Computed values

| Crystal | Symmetry | Functional | Result |
|---|---|---|---|
| tetragonal PbP (lead phosphide) | I4mm | r2SCAN | calculated density 7.90 g/cc; energy relative to the most stable decomposition products 167 meV/atom; cohesive energy Ec 2.98 eV/atom; N(EF) 0.29 per eV per atom |
| tetragonal MgBeF4 (magnesium beryllium fluoride) | I4_1/a | r2SCAN | magnetic moment per atom 0.00 Bohr magnetons per atom |
| rhombohedral ordered Ga0.5Al0.5Sb | R3m | r2SCAN+rVV10 | r²SCAN+vdW ratio κph(50 nm grains)/κph(bulk) at 300 K 19 % |
| tetragonal Cd2SbI | P-4m2 | r2SCAN+rVV10 | effective mass of electrons 0.12 mₑ |